{"compound": "O vacancy with 2 N in place of 2 O beside it near the interface of Al2SiO5 on GaN(0001)", "system": "0.8 Å into amorphous Al2SiO5 from interface 1 (Ga face, (0001), of GaN)", "method": "hybrid DFT (HSE06)", "remark": "one site in one model; a metastable level; involves a charge at which two N have bonded as N2 or its anion; the defect moves or rebonds away from this site; includes a wider rearrangement of the stack; an unsure charge correction; its depth differs with its charge; this method missed its lab check", "transition level above valence band of GaN (+2/+1) [eV]": 2.22}
{"compound": "magnesium-doped AlSb (F-43m) with a dopant concentration of 5.4×10²⁰ atoms/cm³ (3.12% of the aluminum replaced)", "system": "neutral dopant repeated periodically, cell clamped at the dopant-free r2SCAN+rVV10 lattice, SO coupling ignored", "method": "DFT (r2SCAN)", "remark": "not checked against measurements", "Fermi level below the valence band edge [eV]": 0.160, "Fermi level below the conduction band edge [eV]": 1.609}